Simulation summary

According to rev-vdW-DF2, the surface reaction RhCl(PF₃)_ads → RhCl_ads + PF₃_ads on Rh(111) with an I precoverage of 4.0 × 10¹⁴ atoms/cm² (in-plane cell area 1.01 nm²) (remark: the barrier may be too high, as the path starts above the reactants' lowest state) has a Rh-P distance in the transition state (breaking bond) of 2.93 Å, a magnitude of the transition state's imaginary frequency (rigid slab) of 61 cm-1, a net Bader charge on the adsorbate in the transition state of -0.35 e and a zero-point correction to the forward barrier of -0.01 eV.
According to rev-vdW-DF2, the reaction Rh(PF3)3* → Rh(PF3)2* + PF3* on Al/Rh-terminated RhAl(110) has a Rh-P distance in the transition state (breaking bond) of 2.35 Å, a magnitude of the transition state's imaginary frequency (rigid slab) of 38 cm-1, a net Bader charge on the adsorbate in the transition state of -0.76 e and a zero-point correction to the forward barrier of -0.02 eV.